DFT results

K3TaNb2O9 [Cm], ε_biax = +2% in the (001) plane by GGA-PBEsol -> average volume per atom 13.1 A^3/atom
Nb3MoCrN5 [P3m1] by PET-MAD-S 1.6 (machine-learned potential) -> average volume per atom 10.2 A^3/atom